Simulation summary

Crystal	Space group	Case	Method	Remark	Result
rhombohedral Zn₃Ga₅	R3̄m, rhombohedral	Cd_{Zn} defect, 1 in 12	HSE12s	-	N(E) within ~0.4 eV of EF 0.318 states/eV per atom
tetragonal TaNbPd₁₂Zn₂	I4/mmm, tetragonal	-	DFT-PBEsol	-	ΔEf -0.5 eV/atom
tetragonal ordered In₀.₅Ga₀.₅Ag₃	P4/mmm, tetragonal	-	MS-PBEl	-	calculated energy gap 0.0 eV
tetragonal Zr₃GeO₈	I4̄2m, tetragonal	Ti_{Zr} defect (8-fold site), 1 in 12	DFT-PBEsol	-	substitution energy 2.2 eV
monoclinic KTlTeSe₄	Cm, monoclinic	Te_{Se}⁰ defect (site 2 of 2), 28-atom cell	DFT-HSE06	-	calculated largest Eg near the Fermi energy 1.201 eV; calculated energy separation between the highest filled and lowest empty states 1.201 eV
Fe6BGe2	P-62m	Si substituting for Ge, 1 in 6	DFT-HSE06	doubtful: it includes the strain energy of another functional's geometry	substitution energy -0.5 eV
rhombohedral Mg₄PdAu₂ (0001)	R3̄m, rhombohedral	7.3 Å film	DFT-HSE06	doubtful: it includes the strain energy of another functional's geometry	surface energy per unit area 0.8 J m⁻²
monoclinic YCuAl₂	C2/m, monoclinic	-	TM	-	N(E) within ~0.4 eV of EF 0.522 states/eV per atom